First-principles data

vdW-DF3-opt1 run on NbAg₂LiSe₂S₂ in P2 finished: V/N = 26.9 Å3/atom
r²SCAN run on Ba2CoGa in R3m finished: V/N = 35.6 Å3/atom
GGA-PBEsol run on Al₂GaIn₃P₆ in Pmm2 finished: V/N = 22.7 Å3/atom
GGA-PBEsol run on Ga5Al2SbAs6 in R3m finished: V/N = 23.5 Å3/atom
GGA-PBEsol run on SnY₂La in P4mm finished: V/N = 29.3 Å3/atom
BEEF-vdW run on Ca₂O₂BrCl in C2/m finished: V/N = 22.4 Å3/atom
GGA-PBEsol run on CdRuBaH₆ in Cm finished: V/N = 11.7 Å3/atom
r²SCAN run on Zn₄AuZr in P6/mmm finished: V/N = 16.0 Å3/atom
AM05 run on Sn₃Si₂Ge₂C₃ in Cm finished: V/N = 17.0 Å3/atom
r²SCAN run on MgBaTe₂ in Cmcm finished: V/N = 37.0 Å3/atom
WC run on CuBS₂ in I4̄2d, +1.5% (100) biaxial strain finished: V/N = 14.1 Å3/atom
HSE run on Cu3Au-type InNi₃, -1.2% uniaxial strain parallel to [001] finished: V/N = 12.9 Å3/atom